Calculated properties

| Compound | Space group | Case | Method | Remark | Result |
|---|---|---|---|---|---|
| Si3GeC2 | Cc | (010) surface, 15.2 Å film | GGA-PBEsol | - | surface energy σ 1.50 J m⁻² |
| trigonal Al10 Mo1 W1 | P312 | neutral V(Al) defect (site 5 of 5), 36-atom cell, from the pure elements | GGA-PBEsol | doubtful: it includes the strain energy of another functional's geometry | formation enthalpy 2.18 eV |
| trigonal Au1 Cu2 In2 Ni1 | P3m1 | (11-20)-oriented surface, 6.6 Å film | r²SCAN | doubtful: it includes the strain energy of another functional's geometry | surface energy σ 0.95 J m⁻² |
| cubic Si7 Sn1 | P-43m | Ga(Si) defect (next to 4 Si), 1 in 28 | r²SCAN | - | cell parameter a 5.585 angstrom; average of the 4 shortest interatomic distances from the doping site 2.417 angstrom; relative change in volume per atom 0.405 % |
| trigonal Al1 B2 Ga1 N4 | P3m1 | - | PET-MAD-S 1.6 (machine-learned potential) | - | compression modulus 263 GPa |
| CoCu2 | P-3m1 | (11-20) surface, 6.2 Å film | PW91 | - | calculated Eg 0.00 eV |
| In3P2As | Cm | - | GGA-PBEsol | - | ΔHf -0.21 eV per atom |
| HfSi2 | - | (110) film, about 11 Å thick, with Zr for the outermost Hf | GGA-PBE | - | WF 3.09 eV |